{"formula": "ordered Hf0.5Zr0.5Sb0.5As0.5 (11-20) surface", "sg": "No. 164", "case": "thickness t = 5.8 Å", "xc": "rev-vdW-DF2", "remark": "doubtful: it includes the strain energy of another functional's geometry", "surface energy σ [J m⁻²]": 1.6}
{"formula": "Fe13Ge3", "sg": "No. 221", "case": "Cr_Fe (site 2 of 4), site fraction 1/26", "xc": "DFT-r2SCAN", "remark": "doubtful", "ΔE_sub [eV]": 0.9}
{"formula": "ordered Sr0.5Ca0.5CuO2", "sg": "No. 139", "xc": "PBEsol+DMFT", "calculated band gap [eV]": 0.0}
{"formula": "half-Heusler NiMnSb", "sg": "F-43m", "case": "neutral Sb vacancy, 24-atom cell", "xc": "DFT-r2SCAN", "N(E) within ~0.4 eV of EF [states/eV per atom]": 0.356, "DOS spin polarization near EF [%]": 34.04, "cell spin magnetic moment [μB]": 33.18, "maximum site-projected spin moment [μB]": 4.021}